Barium on the rubidium site (Ba_Rb) in Mo2LaRbO8 (P4/nnc, No. 126) (site fraction 1/4) was studied in DFT-r2SCAN, where its energy of substitution equals -0.97 eV. Iron on the rhodium site (Fe_Rh) in GaRh2V (I4/mmm, No. 139) (site fraction 1/16) was studied in DFT-PBEsol, where its energy of substitution equals 0.66 eV. Copper on the magnesium site (Cu_Mg) in ordered Mg0.4Cd0.2Zn0.4Te (I-4m2, No. 119) (site fraction 1/10) was studied in PET-MAD-S 1.6 (machine-learned potential), where its energy of substitution equals 2.07 eV. Sulfur on the oxygen site (S_O) (6-fold site) in Cd2CaCs2O4 (C2/m, No. 12) (site fraction 1/12) was studied in DFT-r2SCAN, where its energy of substitution equals 1.11 eV. Ru substituting for Ta in MgTa2O6 (P42/mnm) (1 in 8) was studied in DFT-r2SCAN, where its energy of substitution equals 7.57 eV. Within DFT (LDA), gold on the magnesium site (Au_Mg) in LaMgNO (Pmc21, No. 26) (site fraction 1/8) (remark: doubtful: it includes the strain energy of another functional's geometry) is found to have an energy of substitution of 3.24 eV. Chlorine on the beryllium site (Cl_Be) (site 2 of 2) in BeP2 (C2/c, No. 15) (site fraction 1/8) was studied in DFT (LDA) (remark: doubtful: it includes the strain energy of another functional's geometry), where its energy of substitution equals 2.47 eV. Carbon on the boron site (C_B) in Co6Ta2B (Fm-3m, No. 225) (site fraction 1/4) was studied in AM05 (remark: doubtful: it includes the strain energy of another functional's geometry), where its energy of substitution equals 0.48 eV.